First-principles data

formula & case & functional & remark & result \\
\hline
amorphous-phase Nb$_2$O$_5$ & reaction Nb-O + CH3OH → Nb-OCH3 + H-O of one molecule with one Nb-O bond, for one 3.39 Å Nb–O bond chosen for its low-energy transition state, attacked Nb coordinated by 5 O, leaving O by 2 Nb, Nb–O–Nb angles 113° and 134° to that bond & PBE0-D3(BJ) on r2SCAN+rVV10 geometries & the same calculation in r2SCAN+rVV10 missed its lab check on reaction energies; a learned potential made the glass; other bonds change too; the search is unsure in glasses with a metal; the attacked bond doesn't fully break; counted from a lower form of the glass & energy change on reaction, starting from the free gas and the gas-free glass (negative when favoured) -0.44 eV \\
the reaction Si3H8* → SiH3SiH2* + SiH3* on Si-terminated CoSi2(111) precovered with 2.7 Me-amd per nm² & 1.49 nm² cell, Me-amd: N,N'-dimethylacetamidinate & rev-vdW-DF2 & not checked against measurements; the layer rearranges into a higher form than its reference, and a lower one may exist; the layer has a lower arrangement that the search missed & Δ$_r$E for separately adsorbed species -1.35 eV \\
the reaction H2* → 2 H* on Si-terminated PtSi(011) (axes b < a < c) precovered with 15.8 Si per nm² & 1.58 nm² cell & rev-vdW-DF2 & not checked against measurements; the surface itself rearranges; the layer rearranges into a lower form than its reference; an adsorbed state may be short-lived; the search may have missed a lower arrangement of the layer & Δ$_r$E for separately adsorbed species -1.21 eV \\
dissociation of adsorbed SiH$_3$CH$_3$ into adsorbed SiH$_2$CH$_3$ and H on Ni/Si-terminated NiSi(010) (b < a < c setting) & - & RPBE//rev-vdW-DF2 & not checked against measurements; a bond is so stretched that an adsorbate may be little more than its pieces & Δ$_r$E for separately adsorbed species -0.68 eV \\
GaF3(01-12) at its fivefold site & ligand transfer F* + HI → I* + HF, which hands I to a top Ga atom (originally bonded to 5 F), 2.01 nm² cell & RPBE//r2SCAN+rVV10 & not checked against measurements; the product has a lower form & E$_{rxn}$, isolated reactants to isolated products 0.72 eV; E$_{des}$ of the gaseous product 0.21 eV \\
bromine loss from adsorbed SiBrI$_3$ (SiBrI$_3$* → SiI$_3$* + Br*) on the Mo/Si-terminated (110) slab of tetragonal MoSi$_2$ & - & optB88-vdW//rev-vdW-DF2 & not checked against measurements & Δ$_r$E for separately adsorbed species -0.64 eV \\
the reaction MoF6* + Si* → MoF5* + SiF* on Mo(111) & - & r2SCAN+rVV10//rev-vdW-DF2 & this method puts whole depositions too far uphill & Δ$_r$E for separately adsorbed species -1.91 eV \\
surface dissociation step Al(CH$_3$)$_2$ClF* + * → Al(CH$_3$)$_2$Cl* + F* on Al/Ru-terminated RuAl(110) & - & optB88-vdW//rev-vdW-DF2 & this method puts whole depositions too far uphill; an adsorbate has partly split & Δ$_r$E for separately adsorbed species 0.13 eV \\